DFT results

ZnS [P42/mnm], temperature: 300; Boltzmann equation in the hybrid HSE06; mean phonon thermal conductivity at room temperature from Boltzmann transport with the HSE06 hybrid functional 17.86 W/(m K); phonon thermal conductivity κ<sub>ph</sub> at room temperature in the direction of poorest heat conduction, calculated with HSE06 16.1 W/(m K); κ<sub>L</sub> anisotropy (max/min) at room temperature from the HSE06 phonon BTE 1.33; average phonon broadening relative to mode frequency at room temperature from the BTE with the HSE06 hybrid functional 2.00 %; κ<sub>C</sub>/(κ<sub>P</sub> + κ<sub>C</sub>) at room temperature (phonon BTE, HSE06) 1.00 %; vs measured: ZnS (phase not stated): thermal conductivity 27 W/(m K) (grade ZnS(m))